Formula; Space group; Theory; Formation energy per atom [eV/atom]; measured
orthorhombic Eu3In2P4; Pnnm, orthorhombic; HSEsol; -0.98; -
alpha-arsenic tritelluride; C2/m, monoclinic; r2SCAN+D4; 0.00; formation enthalpy -37.7 kJ/mol (monoclinic, 298.15 K)
InF3; R-3c; r2SCAN; -2.80; formation enthalpy -3.081 eV/atom
calcite-type ferric borate; R-3c, rhombohedral; r2SCANh; -2.21; -